Computed values

At the HSE06 level, cubic ordered Cd0.75Zn0.25Te (P-43m, #215) shows a calculated E_gap of 1.70 eV.
At the r2SCAN+rVV10 level, trigonal Ta2MgSr3O9 (P-3m1, #164) shows a calculated E_gap of 3.86 eV.
At the r²SCAN level, LuPt2Al (P63/mmc) shows a calculated E_gap of 0.00 eV.
At the HSE06 level, monoclinic Ti3Ca2O8 (C2/m, #12) shows a calculated E_gap of 4.42 eV.
According to r2SCAN+rVV10, Pr3Sb2Te (Immm) (remark: 4f levels left out) has a calculated E_gap of 0.00 eV.
According to r²SCAN, Ba2PtGe3 (P6/mmm) has a calculated E_gap of 0.00 eV.
At the r²SCAN level, orthorhombic OsSr2O3 (Immm, #71) shows a calculated E_gap of 0.00 eV.
According to r²SCAN, ErMn3Fe3Sn6 (P6mm) (remark: 4f levels left out) has a calculated E_gap of 0.00 eV.
According to HSE06, Ba3Nb2O7 (I4/mmm) has a calculated E_gap of 0.00 eV.
At the HSE06 level, trigonal Al2SiTe (P-3m1, #164) shows a calculated E_gap of 0.45 eV.
At the r2SCAN+U level, orthorhombic CuBaO2 (Cmcm, #63) shows a calculated E_gap of 1.60 eV.
According to HSE06, monoclinic ordered AgAlSe0.5S1.5 (C2, #5) has a calculated E_gap of 2.93 eV.